4H-SiC in P63mc, vacancy of C next to a vacancy of Si, 4H polytype, charge +1, spin 3/2, on the hexagonal site of C and the hexagonal site of Si, about C3v symmetry, nucleus: Si with 4 C at 1.88 to 1.89 Å, 4.61 Å from the atom with the most spin, mean of 3 alike; r2SCAN on HSE06 geometries (remark: a state with opposed spins is lower; not HSE06's ground state; the isotropic part lacks core polarization); A$_{iso}$(²⁹Si): -2.15 MHz; axial component b of the ²⁹Si hyperfine tensor (A∥ = a + 2b): -0.47 MHz
cubic BN in F$\bar{4}$3m, no. 216, arsenic incorporated on the nitrogen sublattice; HSE06 hybrid DFT; zero-phonon line for electron capture in charge state +1: 5.02 eV; lattice reorganization energy λ (e⁻ capture, initial q = +1): 0.76 eV; mean phonon energy ħω for electron capture at q = +1: 135 meV; lower bound on the HR factor for electron capture at charge +1: 5.6; classical activation energy for non-radiative electron capture by a centre of charge +1: 6.02 eV; photoluminescence peak energy for radiative recombination of a conduction-band electron with the defect in charge state +1: 4.27 eV
TiO$_{2}$(001) (anatase, hydroxylated, terminal OH at 4.7 nm⁻²), F atom (in F5Mo; bonded to Mo, and to Ti of the surface; F-Mo 2.21 Å, F-surface Ti 1.92 Å) of reacted MoF6 (split into F5MoO (with O from the slab, on Ti) and F (on Ti)), surface coverage 0.78 nm⁻²; r2SCAN+rVV10 (remark: the real surface's full reconstruction is left out; other products may be lower); vertical position with respect to the top non-H surface atom prior to adsorption: 0.2 Å
bare C54-TiSi2(001), C atom (in C4H10Ga; bonded to 2 H, C and Ga) of reacted GaEt3 (split into C4H10Ga (on Si and Ti) and C2H5 (on Si and Ti)), coverage 0.64 per nm²; r2SCAN on r2SCAN+rVV10 geometries (remark: the thin slab distorts; the surface is metastable, as it has a lower form; other products may be lower); ground-state Bader charge of C: -0.27 e; final-state Bader charge of C, including the core-hole charge: -1.16 e; Bader electrons gained by the adsorbate upon core-hole creation (overestimates the charge transfer): 0.62
monoclinic HfO$_{2}$ in P2$_{1}$/c, no. 14, phosphorus incorporated on the oxygen sublattice, lowest-energy configuration for each charge state; DD-r2SCAN (remark: not checked against measurements); lowest eigenvalue of the elastic dipole tensor in charge state -1, with the Fermi level at the VBM (positive for lattice expansion): -3.1 eV; P$_{2}$ (principal elastic dipole components ordered P$_{1}$ ≤ P$_{2}$ ≤ P$_{3}$, positive = expansive), q = -1, E$_{F}$ = E$_{VBM}$: 12.0 eV; most positive principal value of the elastic dipole tensor for charge state -1, Fermi level pinned at the VBM (positive for an expansive defect): 26.6 eV
(110) surface of molybdenum with a 2×1 superstructure of oxygen in threefold hollows at half-monolayer coverage, C atom (in CO; bonded to O, and to 2 Mo of the surface) of reacted Mo(CO)6 (split into C5MoO5 (on Mo and O) and CO (on Mo)), surface coverage 0.89 nm⁻²; r2SCAN ΔSCF on r2SCAN+rVV10 geometries (remark: its lab check passed, but had no case like this; other products may be lower); BE(C 1s) relative to the Fermi edge with single-line experimental calibration: 285.20 eV
organosilicate glass (SiCOH) with CH3/Si = 1/3 (Si$_{30}$C$_{10}$O$_{55}$H$_{30}$ model), reaction Si-CH3 + H2O → Si-OH + CH4 of one molecule with one Si-CH3 bond, pre-reaction complex at one representative 1.83 Å Si–C bond, attacked Si coordinated by 3 O and 1 C, leaving C by 3 H and 1 Si at 110°, 111° and 111° to that bond; r2SCAN+rVV10 (remark: the glass is a bond-switching model); atoms-in-molecules (AIM) charge on the Si undergoing attack: 3.15 e; QTAIM charge of the leaving C atom: -0.78 e; QTAIM charge of the molecule's O atom: -1.23 e; Bader charge on the transferred H atom: 0.60 e
the aqueous conversion of [Ge(HO2)2(OH)2(H2O)] (trigonal bipyramidal, singlet, ligand bound by 2 O, protonated at O ×2) to [Ge(HO2)2(OH)2] (tetrahedral, singlet, ligand bound by 2 O, protonated at O ×2), balanced by liquid water; ligand, in any protonation state: peroxide; PBE0-D3(BJ)/SMD//B3LYP-D4 with no outer waters (remark: not checked against measurements); standard Gibbs free energy change at 25 °C: -10.7 kJ/mol
CoH/CoAl(110) with mixed Al/Co termination; optB88-vdW//rev-vdW-DF2 (remark: the same calculation in rev-vdW-DF2 missed its lab check); formation energy relative to Co(s) and H$_{2}$(g): 0.61 eV
single gas-phase pair of neutral Se and Pt atoms, lowest electronic state found, unrestricted calculation; scalar-relativistic r2SCAN (remark: spin-contaminated, so the true ground state's may differ); excess of α over β electrons at an interatomic distance of 0.35 Å: 0.00
substrate-free 1L-InSe with one adsorbed Bi atom; HSE06 hybrid DFT (remark: lacks dispersion, which matters here; not checked against measurements); binding energy of the free neutral atom to the sheet (positive if bound): 0.06 eV
non-crystalline InGaZnO$_{4}$, O atom (bonded to 3 In and 1 Ga; 3.04 Å from the defect) at interstitial H (charge +1; as a hydroxyl; nearest metals In at 2.4 Å, In at 2.6 Å, Ga at 2.9 Å, In at 3.0 Å and Ga at 3.1 Å); HSE06 on r2SCAN geometries (remark: such values missed their lab check; a learned potential made the glass); oxygen-17 quadrupolar coupling C_Q: 1.89 MHz
H-terminated Si(100)-(2×1) with one H per dimer atom, reaction Si-H* + GaMe3 → Si-GaMe2* + CH4 (ligand exchange on a hydrogen-ended surface), 1.18 nm² simulation cell; transition-state theory on RPBE//r2SCAN+rVV10 (remark: not checked against measurements); lg(r/s⁻¹) per free surface site, gas → TS, 1 Torr, 100 °C: -20.0; lg(r/s⁻¹) per free surface site, gas → TS, 1 Torr, 200 °C: -15.7; lg(r/s⁻¹) per free surface site, gas → TS, 1 Torr, 300 °C: -12.9; lg(r/s⁻¹) per free surface site, gas → TS, 1 Torr, 400 °C: -10.9
Pb-substituted Ruddlesden-Popper Sr$_{3}$Ti$_{2}$O$_{7}$ (1 Pb on Sr sites per 2 f.u.), stress-free, space group P1, the ideal Ruddlesden-Popper cell's axes a ≤ b; PBEsol on r2SCAN+rVV10 geometries (remark: this method missed its lab check); high-frequency dielectric constant along a: 6.05; ε^∞_bb: 5.97; ε$_{∞}$ along c: 5.71
cleavage of surface-bound SiIN(C(CH$_{3}$)(NCH$_{3}$))(CH$_{3}$) into SiN(C(CH$_{3}$)(NCH$_{3}$))(CH$_{3}$) and I adsorbates on MnP-type RhSi(011) with silicon termination (lattice constants b < a < c); rev-vdW-DF2; r(Si···I) of the scissile bond in the transition structure: 3.60 Å; absolute value of the transition-state imaginary frequency, frozen slab: 110 1/cm; net charge on the adsorbate at the saddle point (Bader partitioning): 0.06 e; ZPE correction to E$_{a}$,fwd: -0.02 eV
Ti substituting for one Ta atom at a depth of 1.2 Å in Si-terminated TaSi$_{2}$(10$\bar{1}$2); RPBE on rescaled rev-vdW-DF2 geometries (remark: the same calculation in rev-vdW-DF2 missed its lab check on pure metals); ΔE$_{sub}$ (Ti from Ti(s), Ta to Ta(s)): -0.34 eV; segregation energy E$_{seg}$ with respect to the same type of site at a depth of 4.2 Å (negative if this site is favoured): -0.18 eV
amorphous In-Ga oxide (In:Ga = 1:5), O atom (bonded to 3 Ga; 3.44 Å from the defect) at interstitial H (charge -1; as a hydroxyl; nearest metals Ga at 2.6 Å, Ga at 2.6 Å, Ga at 2.7 Å, Ga at 2.8 Å and Ga at 2.8 Å); HSE06 on r2SCAN geometries (remark: such values missed their lab check; a learned potential made the glass; metals trap two of the electrons, and in HSE06 such forms are almost never as stable as charge +1; includes a lasting rearrangement of the glass); oxygen-17 quadrupolar coupling C_Q: 6.95 MHz
hexagonal Ru in P6$_{3}$/mmc, no. 194, fully relaxed (10$\bar{1}$0)[$\bar{1}$2$\bar{1}$0] shear deformation; r2SCAN meta-GGA; effective elastic constant of the slowest sound wave at shear strain γ = 10.5%: 119.2 GPa
tetragonal IrO$_{2}$ in P4$_{2}$/mnm, no. 136, neutral iridium vacancy; optB86b-vdW on r2SCAN geometries (remark: not checked against measurements); E$_{f}$ (bulk Ir reference): 3.08 eV
the gas-phase dissociation Nb(NtBu)Cl2 → NbCl2 + NtBu; r2SCAN-D4//ωB97X-D3(BJ) (remark: not checked against measurements); energy required to break the bond at T = 0 K: 5.29 eV
wurtzite-phase Al$_{0.67}$Sc$_{0.33}$N(0001) layer between two aluminum (111) contacts held at the same potential, 8 cation planes thick, ordered alloy with zigzag chains of the rarer cation, fcc Al strained to fit the film, abrupt single-domain model, with 2/3 N added for each outermost cation at its top interface, polarized toward the top interface; r2SCAN+rVV10 (remark: not checked against measurements; an electrode reconstructed); electric field across the film thickness (negative when opposing the polarisation): 0.2 MV/cm
polar orthorhombic (Pca21) HfO2 with uncompensated vacancies on 1.56% of the O sites, (001) film at -2% biaxial strain, Hf32O63 cell; DFT-LDA (remark: not checked against measurements); mean static relative permittivity at constant strain: 20.0; κ along the surface normal of the film (static, fixed strain): 20.4; one third of the trace of the optical dielectric tensor: 5.37; static k value along the long a-axis at fixed strain: 17.9; strain-clamped static dielectric constant ε$_{bb}$: 21.6; static k value along the polar c axis at fixed strain: 20.4
antiparallel bilayer of MoS2 in AbA BaB stacking, bottom-up stacking notation, uppercase anions; rev-vdW-DF2 (remark: not checked against measurements; sensitive to the choice of valence shells); interlayer separation measured between the facing planes of atoms: 3.049 Å
bare AlN(10$\bar{1}$0) surface, C atom (in CH3; bonded to 3 H, and to Al of the surface) of reacted AlMe3 (split into C2H6Al (on Al and N) and CH3 (on Al)), surface coverage 1.08 nm⁻²; PBEsol ΔSCF on r2SCAN+rVV10 geometries (remark: not checked against measurements; other products may be lower); C 1s core-electron binding energy shift (ΔCEBE) relative to C attached to 3 H and Al in an isolated Al(CH3)3 molecule: -1.65 eV